Calculated properties

Crystal & System & Method & Remark & Activation energy for defect diffusion (charge +1, 100–400 °C) [eV] & log D0 (base 10, D0 in cm²/s) from the Arrhenius relation D = D0 exp(-Ea/kT), q = +1, 100 to 400 °C \\
\hline
H_i in amorphous InGaZnO4 with a low mass density of 5.24 g/cm³ & N = 168 atoms, sample 4 & r2SCAN + transition-state theory & a learned potential made the glass; the activation energy is too high, to judge by measurements & 1.17 & -2.5 \\